{"compound": "MoP", "space_group": "P-6m2, hexagonal", "system": "bound Cl–vacancy pair, with the vacancy on the P site,, Cl next to 6 Mo and 2 P", "method": "r²SCAN", "net Bader charge of chlorine [e]": -0.77, "Bader atomic volume of chlorine [Å^3]": 15.0}
{"compound": "bare monoclinic HfO2(-111)", "system": "Cl atom (in Cl3Si; bonded to Si, and to Hf of the surface; Cl-Si 2.22 Å, Cl-surface Hf 2.67 Å) of the adsorbed product of the step SiCl3* → SiCl2* + Cl* (earlier: Si2Cl6 dissociates at its bond to SiCl3; SiCl3 = trichlorosilyl), coverage 0.76 per nm²", "method": "r2SCAN on r2SCAN+rVV10 geometries", "remark": "the product may have lower forms", "ground-state Bader charge of Cl [e]": -0.73, "final-state Bader charge of Cl, including the core-hole charge [e]": -0.03, "gain in QTAIM electron population of the adsorbate due to the core hole (exaggerates the charge transfer)": 0.20}
{"compound": "bare Cu(111)", "system": "Cl atom (in BCl2; bonded to B, and to Cu of the surface) of the adsorbed product of the step BCl3 → BCl2* + Cl*, coverage 1.14 per nm²", "method": "r2SCAN on r2SCAN+rVV10 geometries", "remark": "the product may have lower forms", "ground-state Bader charge of Cl [e]": -0.69, "final-state Bader charge of Cl, including the core-hole charge [e]": -0.07, "gain in QTAIM electron population of the adsorbate due to the core hole (exaggerates the charge transfer)": 0.71}
{"compound": "hydroxylated anatase TiO₂(001) surface (4.7 terminal OH/nm²)", "system": "Cl atom (bonded to Zr, and to Ti of the surface; one of 3 alike) of intact adsorbed ZrCl4, coverage 0.78 per nm²", "method": "r2SCAN on r2SCAN+rVV10 geometries", "remark": "the real surface's full reconstruction is left out", "ground-state Bader charge of Cl [e]": -0.65, "final-state Bader charge of Cl, including the core-hole charge [e]": 0.03, "gain in QTAIM electron population of the adsorbate due to the core hole (exaggerates the charge transfer)": 0.28, "range (max − min) of Cl 2p3/2 shifts over like atoms in the initial-state approximation [eV]": 0.19}